First-principles data

* RuRh2Al3 (P4/mmm), neutral Rh-on-Ru antisite, 24-atom cell, from the pure elements: DFT-r2SCAN defect formation energy -1.01 eV
* Hf6AuAs2 (P-62m), (10-10) surface, 19.3 Å film: DFT-PBEsol work function 3.99 eV
* NiMn$_{3}$ (P6$_{3}$/mmc, No. 194), (10-10) facet, film 12.8 angstroms in thickness: vdW-DF2 work function 5.10 eV
* AgLaMg (P31m, No. 157): DFT-r2SCAN lattice constant a 7.922 Å, lattice constant c 4.346 Å
* PtCa$_{2}$Ge$_{2}$ (C2/m, No. 12), neutral V$_{\mathrm{Ge}}$ defect (4-fold site), 30-atom supercell, elemental reference states: DFT-HSE06 (remark: doubtful: it includes the strain energy of another functional's geometry) defect formation energy 1.69 eV
* Nb2CoSi2 (C2/m), Al substituting for Co, 1 in 6: DFT-r2SCAN substitution energy 1.18 eV
* ordered Mg$_{0.125}$Zn$_{0.875}$O (R3m, No. 160), Co$_{\mathrm{Zn}}$ defect (site 4 of 7), site fraction 1/21: DFT-r2SCAN substitution energy 1.13 eV
* Ba8ZnGa2 (C2/m), (110) surface, 5.5 Å film: DFT-HSE06 work function 2.22 eV
* Au2SeSO8 (P-4): SOGGA (remark: doubtful: the average over energy may be far from the value at the Fermi level itself, and can even change the other way) density of states within about 0.4 eV of the Fermi level 0.441 states/eV per atom
* Al$_{3}$GaAs$_{2}$Sb$_{2}$ (P3m1, No. 156), Cd$_{\mathrm{Ga}}$ defect, site fraction 1/4: SCAN (remark: doubtful: it includes the strain energy of another functional's geometry) substitution energy 0.48 eV
* Y$_{5}$SiSe$_{4}$ (I4/m, No. 87), neutral Se$_{\mathrm{i}}$ defect, 30-atom supercell, elemental reference states: DFT-HSE06 (remark: doubtful: it includes the strain energy of another functional's geometry) defect formation energy 1.66 eV
* Pd$_{2}$Mo (Cmcm, No. 63), (100) facet, film 8.2 angstroms in thickness: DFT-HSE06 (remark: doubtful: it includes the strain energy of another functional's geometry) surface energy 2.34 J/m²
* NiIr$_{2}$Sc$_{3}$ (P4/mmm, No. 123), (101) facet, film 9.0 angstroms in thickness: DFT-r2SCAN surface energy 2.15 J/m²
* SrMnPdAs2 (I-4m2), (100) surface, 8.3 Å film: MACE-MPA-0 (machine-learned potential) surface energy 0.75 J/m²
* PtCo$_{2}$, (110) slab, film thickness ~7 Å, {100}-oriented with respect to the parent cubic axes, Ni in place of the outermost Co: DFT-PBEsol work function 5.19 eV
* GaCd$_{2}$AgS$_{4}$ (I-42m, No. 121): PET-OMAD-S (machine-learned potential) energy of formation -0.58 eV per atom
* CuAg$_{2}$Mg (I-4m2, No. 119), (100) facet, film 9.8 angstroms in thickness: DFT-PBEsol density of states within about 0.2 eV of the Fermi level 0.363 states/eV per atom
* Cd5S2Se3 (I-4m2), (100) surface, 4.2 Å film: PET-OMAD-S+D3(BJ) (machine-learned potential) surface energy 0.52 J/m²
* Mo$_{2}$CaGe$_{2}$C (P4/mmm, No. 123), neutral V$_{\mathrm{Mo}}$ defect, 24-site supercell: N12 density of states within about 0.4 eV of the Fermi level 0.560 states/eV per atom
* AlAg$_{2}$Ca$_{5}$ (Fmmm, No. 69), Sn$_{\mathrm{Al}}$ defect, site fraction 1/4: DFT-r2SCAN substitution energy -1.45 eV
* GaGe$_{2}$Sb (I-42d, No. 122), (110) facet, film 10.4 angstroms in thickness: PET-OMat-S (machine-learned potential) surface energy 0.61 J/m²
* Pt$_{3}$Ir (P4/nmm, No. 129), (100) facet, film 4.1 angstroms in thickness: DFT-PBEsol mean distance to the nearest neighbour 2.599 Å, distance between the film's outermost nuclei 2.775 Å, shortest distance between two atoms 2.460 Å
* Cu$_{4}$TiHf$_{2}$Si$_{4}$ (C2/m, No. 12), neutral V$_{\mathrm{Si}}$ defect (next to 6 Cu, 2 Hf and 1 Ti), 33-atom supercell, elemental reference states: MACE-MPA-0 (machine-learned potential) defect formation energy 1.55 eV
* CaMg$_{2}$PBi (P3m1, No. 156): DFT-HSE06 calculated smallest direct gap 1.203 eV, hole mass (harmonic mean over directions) 0.225 m_e
* Nb$_{3}$TeI$_{7}$ (P3m1, No. 156), nanosheet, 2 layers thick: HSE12s (remark: doubtful) ionization potential 4.63 eV
* Pd$_{3}$LiSr$_{3}$ (Cmcm, No. 63): DFT-r2SCAN density 5.512 g/cm³, mean distance to the nearest neighbour 2.881 Å, lattice constant a 4.404 Å, lattice constant b 11.14 Å, lattice constant c 14.47 Å, mean distance from Li to its 4 nearest neighbours 2.641 Å
* VZr$_{6}$Sb$_{2}$ (P-62m, No. 189): DFT (LDA) (remark: doubtful: it includes the strain energy of another functional's geometry) energy of formation -0.48 eV per atom
* Ga2Al6N6AsP (Cm): DFT-r2SCAN density 3.946 g/cm³, mean distance to the nearest neighbour 1.958 Å, lattice constant a 10.69 Å, lattice constant b 6.616 Å, lattice constant c 7.879 Å, β of the conventional cell 132.1 °
* Ru$_{2}$PbBaO$_{6}$ (P3m1, No. 156): DFT-PBEsol energy of formation -1.47 eV per atom
* AlCo$_{2}$Ta$_{2}$Sb (I-42d, No. 122): DFT-PBEsol calculated band gap 0.90 eV
* Hf$_{2}$GeN (P6$_{3}$/mmc, No. 194), (11-20) facet, film 6.4 angstroms in thickness: DFT-r2SCAN work function 3.88 eV
* Zn$_{2}$Ag$_{5}$Ba (Immm, No. 71), (010) facet, film 11.4 angstroms in thickness: N12 (remark: doubtful: it includes the strain energy of another functional's geometry) surface energy 0.73 J/m²